Calculated properties

Within r2SCAN meta-GGA, hexagonal KAgBi intermetallic (space group P-6m2, hexagonal) is found to have a density of 6.74 g/cm³, an energy above competing phases of 113 meV/atom, a cohesive energy of 2.21 eV/atom and a states at Fermi level of 0.27 per eV per atom.
trigonal Li7SbS2 (space group P3m1, trigonal) was studied in r2SCAN meta-GGA, where its density equals 2.30 g/cm³, its energy above competing phases equals 98 meV/atom and its cohesive energy equals 3.05 eV/atom.